formula & symmetry & case & functional & remark & result \\
\hline
FrRb2TaTe4 & P-42c & P222 order with 33% unlike pairs & r²SCAN & - & heat of formation -0.96 eV per atom \\
triclinic C2Cl16Si6 & P-1 & - & PET-MAD-S 1.6+D3(BJ) (machine-learned potential) & - & atomic volume 24.4 Å^3/atom \\
orthorhombic MgZn3Se3Te & Amm2 & - & BLYP & - & harmonic mean of the directional hole effective masses 0.237 mₑ \\
monoclinic AlB2N3 & Cm & at a pressure of 1.5 GPa & GLLB-SC & doubtful & harmonic mean of the directional hole effective masses 1.103 mₑ \\
cubic CoIr3 & Pm-3m & +1.2% biaxial strain parallel to (001) & PET-OMAD-S (machine-learned potential) & - & atomic volume 13.3 Å^3/atom \\
monoclinic Lu6O3N2 & C2/m & -0.75% biaxial strain parallel to (100) & r²SCAN & - & atomic volume 14.1 Å^3/atom \\
trigonal CuNiAl & P3m1 & - & PBEsol & - & bulk elastic modulus 145 GPa \\
hexagonal HfSe2 & P6_3/mmc & - & LDA (VWN) & - & D(E) averaged from about 0.2 eV below to about 0.2 eV above E_F 0.200 states/eV per atom \\
tetragonal Al4GaAs5 & I-4 & - & PET-MAD-S 1.6 (machine-learned potential) & - & VRH shear modulus G 39.85 GPa; isotropic Young's modulus in the Voigt–Reuss–Hill (VRH) scheme 99.81 GPa; Voigt-Reuss-Hill Poisson ratio ν_VRH 0.252; Vickers hardness (empirical model) 6.018 GPa; v_L (polycrystal) 5.481 km/s; transverse wave speed c_T in a polycrystalline solid 3.155 km/s \\
rhombohedral Na3LuCl6 & R3 & - & HSE06+BSE & doubtful & exciton binding energy (lowest direct state) 1.954 eV; energy of the first bright exciton 5.009 eV; refractive index n at 589 nm with electron-hole interaction 1.786 \\
SiO2 & P21/c & -1.5% biaxial strain in the (100) plane & PET-OMAD-S (machine-learned potential) & doubtful & strain energy per atom 0.717 meV per atom; average in-plane stress (σ_xx + σ_yy)/2 (tensile > 0) -0.546 GPa \\
Hf2ZrVO8 & P-42m & - & WC & doubtful: it includes the strain energy of another functional's geometry & heat of formation -3.44 eV per atom \\